compound, space group, functional, result
C16H11ClOSe, P-1, r2SCAN+rVV10, Bader volume averaged over C sites 10.9 Å³; Bader volume averaged over H sites 6.5 Å³; Bader volume averaged over O sites 16.4 Å³; Bader volume averaged over Se sites 18.2 Å³; Bader volume averaged over Cl sites 30.5 Å³
HfZrAs₂, P-6m2, r²SCAN, modulus of elasticity in shear 71.7 GPa; Young modulus 182 GPa; negative ratio of transverse to axial strain 0.27; theoretical density 8.65 g/cm³; bulk modulus B 130 GPa; universal anisotropy index (5G_V/GR + KV/KR − 6) 0.94
RbCeNiS₃, Cmcm, r2SCAN+rVV10, size of the Ni NMR quadrupolar coupling CQ 56.2 MHz; maximum nickel nuclear quadrupole resonance (NQR) frequency 31.2 MHz
TcO2, P21/c, r2SCAN shifted to the HSE06 gap, calculated absorption onset energy minus bandgap 0.05 eV; lowest photon energy with direct absorption coefficient α_dir ≥ 10 μm⁻¹ 1.90 eV; coefficient of direct absorption for 589 nm light 16 per μm; limiting efficiency of a 0.5-micrometre-thick solar cell based on the direct absorption spectrum 25.8 %
BaAgAl, C2/m, r²SCAN, volume 29.3 Å3/atom
Sr₄Ru₆O₁₈F, I23, r²SCAN, number of electrons in occupied 4d states per Ru atom 5.7; occupied Ru 4d band center relative to the Fermi level -4.84 eV; number of electrons in occupied 2p states per O atom 4.9; occupied O 2p band center relative to the Fermi level -3.98 eV; number of electrons in occupied 2p states per F atom 5.8; occupied F 2p band center relative to the Fermi level -4.23 eV
Ag₆CuF₁₂, R-3, r²SCAN, C15 -2.6 GPa
TiNbMnFe, F-43m, r²SCAN, ε2 at 0.5 eV excluding the intraband (Drude) term 28; ε2 at 0.75 eV excluding the intraband (Drude) term 19; ε2 at 1 eV excluding the intraband (Drude) term 18; ε2 at 1.25 eV excluding the intraband (Drude) term 22; ε2 at 1.5 eV excluding the intraband (Drude) term 29; ε2 at 2 eV excluding the intraband (Drude) term 38
K₃CeY₃Te₈, R-3m, r2SCAN+rVV10, Bader volume averaged over K sites 22.6 Å³; Bader volume averaged over Ce sites 21.3 Å³; Bader volume averaged over Y sites 16.5 Å³; Bader volume averaged over Te sites 51.2 Å³
CaMg(AsO₄)F, C2/c, r²SCAN, mean atoms-in-molecules (AIM) charge on Ca 1.66 e; mean atoms-in-molecules (AIM) charge on Mg 1.78 e; mean atoms-in-molecules (AIM) charge on As 2.82 e; mean atoms-in-molecules (AIM) charge on O -1.35 e; mean atoms-in-molecules (AIM) charge on F -0.89 e
SrY₄S₅, C2/m, r²SCAN, electric field gradient (EFG) Vzz at strontium nuclei 1.29 ×10²¹ V/m²; EFG asymmetry parameter η at the Sr site 0.23; size of the Sr NMR quadrupolar coupling CQ 9.55 MHz; maximum strontium nuclear quadrupole resonance (NQR) frequency 1.58 MHz
BaAgAl₆, P4/mmm, r²SCAN, modulus of elasticity in shear 36.5 GPa; Young modulus 91.9 GPa; negative ratio of transverse to axial strain 0.26; theoretical density 3.93 g/cm³; bulk modulus B 62.6 GPa; universal anisotropy index (5G_V/GR + KV/KR − 6) 0.19
La₃Pt₂Ag₂Ge₄, Immm, r²SCAN, ε2 at 3 eV excluding the intraband (Drude) term 10; ε2 at 5 eV excluding the intraband (Drude) term 8.9
NaAgF₆, R-3, r²SCAN, electron effective mass in the ab plane 18 m_e; effective electron mass in the c direction 33 m_e
Rb₂KLaBr₆, P2₁/c, r2SCAN+rVV10, Bader volume averaged over Rb sites 29.8 Å³; Bader volume averaged over K sites 21.4 Å³; Bader volume averaged over La sites 21.5 Å³; Bader volume averaged over Br sites 45.9 Å³
HfOS, P2₁3, r2SCAN+SOC, SO split-off energy 0.20 eV; spin-splitting energy ΔE (VB) 1 meV; conduction-electron spin splitting 74 meV
Sr3MgO, Pm-3m, r2SCAN+rVV10, reflectance dip wavelength 740 nm; reflectance at the dip 34 %
CaCuZn₂, Cmcm, r²SCAN, plasma frequency 5.51 eV; rms Fermi velocity ⟨v_F²⟩^(1/2) 7.26 ×10⁵ m/s; interconnect figure of merit ρλ 12.9 ×10⁻¹⁶ Ω m²; minimum plasma frequency 3.68 eV; maximum Drude plasma frequency 6.37 eV; best-axis ρλ 10.1 ×10⁻¹⁶ Ω m²
GdYO₃, Pnma, r²SCAN, electric field gradient (EFG) Vzz at yttrium nuclei -13.0 ×10²¹ V/m²; EFG asymmetry parameter η at the Y site 0.81; electric field gradient (EFG) Vzz at gadolinium nuclei 20.8 ×10²¹ V/m²; EFG asymmetry parameter η at the Gd site 0.60; size of the Gd NMR quadrupolar coupling CQ 639 MHz; maximum gadolinium nuclear quadrupole resonance (NQR) frequency 338 MHz
La₂PdGe₃, Pmm2, r²SCAN, ρλ along the worst axis 44.9 ×10⁻¹⁶ Ω m²
KAuS2, P4/mbm, r2SCAN+rVV10, Bader volume averaged over K sites 19.7 Å³; Bader volume averaged over Au sites 22.5 Å³; Bader volume averaged over S sites 26.9 Å³
K₂AsBr₅, I4mm, r2SCAN+rVV10, volume 33.5 Å3/atom
RbGdSe₂, P6₃/mmc, HSE, calculated energy band gap 2.79 eV
La2MgPt4Si3, P-4m2, r²SCAN, ρλ along the worst axis 51.3 ×10⁻¹⁶ Ω m²